DFT results

Bi2STeI2 (space group Pm), sheet, 3 layers / rVV10 / computed band gap 0.66 eV